[SCAN] magnesite (magnesium carbonate), N atom occupying an O lattice site (N(O)), sublattice concentration 1/18: net spin moment of the cell = 1 μB, largest spin moment on one atom = 0.598 μB
[PBEsol] B3P2As (I-4m2), neutral B vacancy (next to 4 P), 30-atom cell (remark: doubtful: the moment doesn't fit the electron count, so bands are partly filled on this k-mesh): net spin moment of the cell = 0.653 μB, largest spin moment on one atom = 0.050 μB
[PBEsol] fluorite-type SrCl2 (Fm-3m), neutral Cl vacancy, 24-atom cell: net spin moment of the cell = 1 μB, largest spin moment on one atom = 0.027 μB
[PBEsol] Sc₂PbSnO₆ (R3), Mn atom occupying a Sc lattice site (Mn(Sc)) (site 1 of 2), sublattice concentration 1/6: net spin moment of the cell = 4 μB, largest spin moment on one atom = 3.544 μB
[r2SCAN+rVV10] ordered Ba₀.₅Sr₀.₅TiO₃ (P4mm), Fe atom occupying a Ti lattice site (Fe(Ti)) (6-fold site), sublattice concentration 1/6: net spin moment of the cell = 4 μB, largest spin moment on one atom = 3.161 μB
[PBEsol] iron(III) niobate (Cmmm), Cl atom occupying an O lattice site (Cl(O)) (next to 2 Fe and 1 Nb), in-plane biaxial strain of +2%, (001)-oriented ({001} in the tetragonal setting), 1 of 16 sites doped (remark: not the ground state): net spin moment of the cell = 19 μB, largest spin moment on one atom = 3.573 μB
[PBE] magnesium sulfide (P6₃mc), neutral vacant Mg site (Va(Mg)) (site 2 of 4), cell size N_atoms = 48: net spin moment of the cell = 2 μB, largest spin moment on one atom = 0.456 μB
[HSE06] YSc₃Al₂N₆ (P3m1), C atom occupying a N lattice site (C(N)) (site 5 of 6), 5.56% C doping (remark: doubtful): net spin moment of the cell = 0.333 μB, largest spin moment on one atom = 0.119 μB
[PBEsol] MnZnAl₄Te₈ (P1), neutral vacant Al site (Va(Al)) (site 2 of 2), cell size N_atoms = 28: net spin moment of the cell = 7 μB, largest spin moment on one atom = 3.802 μB
[LDA] sodium selenate (Fddd), neutral Na on the Se site (Na(Se)), cell size N_atoms = 28: net spin moment of the cell = 5 μB, largest spin moment on one atom = 0.921 μB
[LDA] Al5PAs4 (I-4), neutral Al vacancy (next to 4 As), 30-atom cell (remark: doubtful: the moment doesn't fit the electron count, so bands are partly filled on this k-mesh): net spin moment of the cell = 1.296 μB, largest spin moment on one atom = 0.202 μB
[vdW-DF] 4H-tin disulfide (P6₃mc), P atom occupying a S lattice site (P(S)) (site 1 of 2), sublattice concentration 1/16: net spin moment of the cell = 0.914 μB, largest spin moment on one atom = 0.409 μB
[PBE+D3(BJ)] ordered SnS₀.₂₅Se₁.₇₅ (P3m1), I atom occupying a Se lattice site (I(Se)) (site 5 of 7), sublattice concentration 1/21 (remark: doubtful): net spin moment of the cell = 0.258 μB, largest spin moment on one atom = 0.018 μB
[PBEsol] HfSiC₂ (P3m1), P atom occupying a C lattice site (P(C)) (site 3 of 6), 16.7% P doping (remark: doubtful): net spin moment of the cell = 0.086 μB, largest spin moment on one atom = 0.024 μB
[r2SCAN] Al₃B₅N₈ (Cm), neutral vacant B site (Va(B)) (site 4 of 5), cell size N_atoms = 32 (remark: doubtful: the moment doesn't fit the electron count, so bands are partly filled on this k-mesh): net spin moment of the cell = 2.078 μB, largest spin moment on one atom = 0.516 μB
[r2SCAN] MgHgSeTe (R3m), neutral Mg-on-Te antisite, 28-atom cell (remark: doubtful): net spin moment of the cell = 0.498 μB, largest spin moment on one atom = 0.046 μB
[HSE06] GaAlS₃ (R3̄), Si atom occupying a Ga lattice site (Si(Ga)), 12.5% Si doping (remark: doubtful): net spin moment of the cell = 1 μB
[r2SCAN] cubic perovskite cesium cadmium fluoride (Pm3̄m), neutral vacant Cs site (Va(Cs)), cell size N_atoms = 40 (remark: doubtful): net spin moment of the cell = 0.001 μB, largest spin moment on one atom = 0.000 μB
[LAK] CaHf₂O₅ (Cmcm), N atom occupying an O lattice site (N(O)) (next to 2 Ca and 2 Hf), sublattice concentration 1/20: net spin moment of the cell = 1 μB, largest spin moment on one atom = 0.577 μB
[r2SCAN] CdCr2Se4 (I41/amd), Au substituting for Cd, 1 in 4 (remark: doubtful: the moment doesn't fit the electron count, so bands are partly filled on this k-mesh): net spin moment of the cell = 23.18 μB, largest spin moment on one atom = 3.164 μB
[LDA] Sc₂AlN₃ (Immm), neutral vacant Sc site (Va(Sc)), cell size N_atoms = 30 (remark: doubtful): net spin moment of the cell = 0.000 μB, largest spin moment on one atom = 0.000 μB
[PBEsol+U] ordered NaMnAs₀.₅Sb₀.₅ (P4mm), neutral vacant Mn site (Va(Mn)), cell size N_atoms = 24 (remark: doubtful: the moment doesn't fit the electron count, so bands are partly filled on this k-mesh): net spin moment of the cell = 3.88 μB, largest spin moment on one atom = 4.243 μB
[PBE] M'-yttrium tantalate (P2/c), neutral Y on the Ta site (Y(Ta)), cell size N_atoms = 24: net spin moment of the cell = 2 μB, largest spin moment on one atom = 0.597 μB
[PBEsol] ordered Sn₀.₅Si₀.₅O₂ (C222₁), neutral interstitial H atom (Hᵢ), cell size N_atoms = 24: net spin moment of the cell = 1 μB, largest spin moment on one atom = 0.776 μB
[PBEsol] Cd₂YBiO₄Br₂ (Pm), S atom occupying a Br lattice site (S(Br)) (2-fold site), 12.5% S doping: net spin moment of the cell = 1 μB, largest spin moment on one atom = 0.373 μB
[PBEsol] ZrSn2S6, P substituting for S (next to 1 Sn and 2 Zr) in a sheet, 8.33% P (remark: doubtful): net spin moment of the cell = 0.333 μB, largest spin moment on one atom = 0.055 μB
[RPBE+D3] silica (Ima2), N atom occupying an O lattice site (N(O)) (site 3 of 3), 12.5% N doping: net spin moment of the cell = 1 μB, largest spin moment on one atom = 0.281 μB
[PBEsol] HfZr3O8 (Amm2), neutral Zr vacancy (site 2 of 2), 24-atom cell (remark: doubtful): net spin moment of the cell = 4 μB
[PBEsol] ordered YTa₀.₅Nb₀.₅O₄ (C2), F atom occupying an O lattice site (F(O)) (site 4 of 4), sublattice concentration 1/16: net spin moment of the cell = 1 μB
[SCAN] ordered Na₀.₅Li₀.₅Cl₀.₅Br₀.₅ (R3m), neutral vacant Br site (Va(Br)), cell size N_atoms = 28: net spin moment of the cell = 1 μB, largest spin moment on one atom = 0.019 μB
[PBEsol] VSi₃C₄ (P3m1), P atom occupying a C lattice site (P(C)) (site 3 of 4), sublattice concentration 1/16 (remark: doubtful): net spin moment of the cell = 2.967 μB
[RPBE] HfSSe (R3m), P atom occupying a Se lattice site (P(Se)) (site 2 of 2), sublattice concentration 1/8 (remark: doubtful): net spin moment of the cell = 0.481 μB, largest spin moment on one atom = 0.117 μB